Compound; Symmetry; Method; Result
α-MgSO4; -; r²SCAN; "electronic permittivity 2.51; lowest optical vibration at Γ 155 cm⁻¹; highest vibration at Γ, with the longitudinal shift 1301 cm⁻¹"
Hf3H2F10; P-1; r²SCAN; "electronic permittivity 3.01; lowest optical vibration 77 cm⁻¹; highest vibration at Γ, with the longitudinal shift 1583 cm⁻¹; largest principal refractive index 1.87; largest principal Born charge of Hf 6.04 e"
cubic Cs2AgBiBr6; -; r²SCAN; electronic permittivity 4.60
niobium oxide Nb2O5; C2; GGA-PBEsol; "electronic permittivity 5.81; lowest optical vibration at Γ 60 cm⁻¹; highest vibration at Γ, with the longitudinal shift 972 cm⁻¹; largest principal Born charge of Nb 10.02 e; largest principal refractive index 2.42"
lutetium gallium zirconium fluoride Lu3GaZr2F20; C2/c; r²SCAN; "electronic permittivity 2.21; lowest optical vibration at Γ 43 cm⁻¹; highest vibration at Γ, with the longitudinal shift 666 cm⁻¹"
cesium lanthanum actinium oxide Cs2LaAcO4; P-3m1; r²SCAN; "electronic permittivity 3.78; lowest optical vibration 29 cm⁻¹; top vibration frequency 437 cm⁻¹"
potassium beryllium fluoride K3Be2F7; C2; r²SCAN; electronic permittivity 1.87
NaAlSiTe4; I222; r²SCAN; electronic permittivity 6.57
Sr6CaH12Br2; P-6; r²SCAN; "electronic permittivity 3.82; lowest optical vibration at Γ 56 cm⁻¹; highest vibration at Γ, with the longitudinal shift 1086 cm⁻¹; mean frequency of the polar vibrations 104 cm⁻¹"
Na11Te4F3; I4mm; r²SCAN; "electronic permittivity 3.82; lowest optical vibration 37 cm⁻¹; highest vibration at Γ, with the longitudinal shift 333 cm⁻¹; frequency of Na in step with its own copies 164 cm⁻¹"
lutetium copper sulfide LuCuS2; P2_1/c; r²SCAN; electronic permittivity 8.58
alpha-SrTa2O6; -; r²SCAN; "electronic permittivity 4.47; lowest optical vibration at Γ 44 cm⁻¹; highest vibration at Γ, with the longitudinal shift 911 cm⁻¹"
LiAu2P; I41/amd; r²SCAN; electronic permittivity 10.21
thallium mercury fluoride TlHgF2; C2/m; r²SCAN; electronic permittivity 4.45
Ba2AcN2Cl; Cm; r²SCAN; electronic permittivity 5.68
rubidium molybdenum oxide Rb2Mo3O10; Pnma; r²SCAN; "electronic permittivity 3.51; lowest optical vibration at Γ -29 cm⁻¹; highest vibration at Γ, with the longitudinal shift 992 cm⁻¹"
calcium aluminum arsenide Ca3Al2As4; C2/c; r²SCAN; "electronic permittivity 8.45; lowest optical vibration at Γ 72 cm⁻¹; highest vibration at Γ, with the longitudinal shift 368 cm⁻¹; mean frequency of the polar vibrations 107 cm⁻¹"
barium sulfide BaS3; P-42_1m; r²SCAN; electronic permittivity 5.61
RhBr3; C2/m; r²SCAN; electronic permittivity 6.18
lithium gallium aluminum silicide Li2GaAlSi2; P-4m2; HSE; "electronic permittivity 14.79; lowest optical vibration at Γ 144 cm⁻¹; highest vibration at Γ, with the longitudinal shift 419 cm⁻¹"
rubidium titanium fluoride RbTi2F9; C2/c; r²SCAN; "electronic permittivity 2.21; lowest optical vibration at Γ 17 cm⁻¹; highest vibration at Γ, with the longitudinal shift 759 cm⁻¹; lowest polar vibration 51 cm⁻¹; static birefringence 0.42"
NaReO4; I41/a; r²SCAN; electronic permittivity 3.02
LaOBr; P4/nmm; r²SCAN; "electronic permittivity 4.30; lowest optical vibration at Γ 90 cm⁻¹; highest vibration at Γ, with the longitudinal shift 528 cm⁻¹; mean frequency of the polar vibrations 119 cm⁻¹"
sodium lithium aluminum fluoride NaLi2Al3F12; C2/c; r²SCAN; electronic permittivity 1.68
cesium sodium lithium chloride CsNaLi3Cl5; Pmc2_1; r²SCAN; "electronic permittivity 2.44; lowest optical vibration at Γ 24 cm⁻¹; highest vibration at Γ, with the longitudinal shift 445 cm⁻¹; mean frequency of the polar vibrations 103 cm⁻¹"
cesium tantalum fluoride CsTaF6; R-3; r²SCAN; "electronic permittivity 2.14; lowest optical vibration at Γ 64 cm⁻¹; highest vibration at Γ, with the longitudinal shift 682 cm⁻¹"
Pb2(CN2)S; R-3m; r²SCAN; electronic permittivity 8.15
RbGeBr3; Pna2_1; r²SCAN; electronic permittivity 4.06
potassium vanadium bromide KVBr6; Pa-3; r²SCAN; electronic permittivity 9.71
K2Pb2O3; I213; r²SCAN; "electronic permittivity 4.69; lowest optical vibration at Γ 56 cm⁻¹; highest vibration at Γ, with the longitudinal shift 618 cm⁻¹; mean frequency of the polar vibrations 197 cm⁻¹"
ordered Mg0.75Zn0.25O; Pm-3m; r²SCAN; "electronic permittivity 3.43; lowest optical vibration at Γ 189 cm⁻¹; highest vibration at Γ, with the longitudinal shift 675 cm⁻¹; polar coupling factor 1/ε∞ − 1/ε0 0.2101"
Rb2HfI4Br2; I4/mmm; r²SCAN; "electronic permittivity 3.56; lowest optical vibration at Γ -25 cm⁻¹; highest vibration at Γ, with the longitudinal shift 227 cm⁻¹"